DFT results

We ran the study of a defect (r2SCAN, against HSE06's band edges) on a H interstitial in Sn2NaI5 (Pbam) and found that its ΔH_f of the defect at E_F = E_VBM + E_g/2 in its most favorable growth limit is 1.54 eV.

We ran r2SCAN+rVV10 on (CH4)(S8) (Imm2) and found that its volume per atom is 20.5 Å^3/atom.

When thallium niobate (P1) is calculated with r2SCAN meta-GGA, the formation energy per atom is -2.33 eV atom⁻¹.

We ran r2SCAN meta-GGA on WLaB4 (Pbam) and found that its bulk modulus is 202 GPa.